PtTiZrHfS8 in #10 was studied in HSE06+D3 (remark: doubtful: the cell and its end members may not have kept one structure), where its ΔH_mix relative to Zr2TiPtS8 (P2/m) and Hf2TiPtS8 (P2/m) equals 0.392 meV atom⁻¹.